{"formula": "PTaO4", "sg": "Cmmm", "xc": "PBEsol", "atomic volume [A^3/atom]": 9}
{"formula": "BaSrHf₂O₆", "sg": "P4/mmm, no. 123", "case": "+3.6% shear strain between [110] and [001]", "xc": "PBEsol", "effective mass of electrons [m0]": 0.46}
{"formula": "Si₂CGe", "sg": "Cm, no. 8", "case": "-2.4% biaxial strain in the (010) plane", "xc": "PBE", "cell length a [Å]": 11.24, "lattice parameter b [Å]": 3.502, "unit-cell parameter c [Å]": 6.098, "volumetric mass density [g/cm3]": 3.951, "average distance from each atom to its closest neighbor [Å]": 2.017, "minimum first-shell coordination distance d_min of C [Å]": 1.892}
{"formula": "B2NSb", "sg": "P-6m2", "xc": "LDA", "atomic volume [A^3/atom]": 15}
{"formula": "cubic LaAlO3", "sg": "Pm-3m", "case": "+1.5% uniaxial strain along [110]", "xc": "PBE", "effective mass of electrons [m0]": 0.57}
{"formula": "CoAgCu₄", "sg": "Pm, no. 6", "xc": "SevenNet-l3i5 (machine-learned potential)", "wavenumber of the lowest-lying optical phonon at the Brillouin zone centre (negative if imaginary) [cm-1]": 53.26}
{"formula": "HfTiO₄", "sg": "I-4m2, no. 119", "case": "+2% biaxial strain in the (001) plane", "xc": "PBE+U", "E_strained − E_unstrained [meV per atom]": 8.789, "mean in-plane stress σ_∥ (positive = tensile) [GPa]": 5.360}
{"formula": "Mo2SSe2Te", "sg": "P3m1", "xc": "rev-vdW-DF2", "harmonic mean of the directional hole effective masses [m0]": 1.011}
{"formula": "ScAlN₂", "sg": "P3m1, no. 156", "xc": "GW (G0W0@PBE)", "theoretical min. direct gap [eV]": 4.481}
{"formula": "Sc2O3", "sg": "P-3m1", "xc": "PBE", "theoretical electronic band gap [eV]": 3.4, "experiment": "Sc2O3 (bixbyite, Ia-3): band gap 6.3 eV"}
{"formula": "ScAgF₄", "sg": "R-3m, no. 166", "xc": "PBE", "theoretical min. direct gap [eV]": 2.599}
{"formula": "Al7As4Sb3", "sg": "R3m", "case": "+1% biaxial strain in the (0001) plane, other dimensions held", "xc": "optB88-vdW", "effective mass of electrons [m0]": 0.08}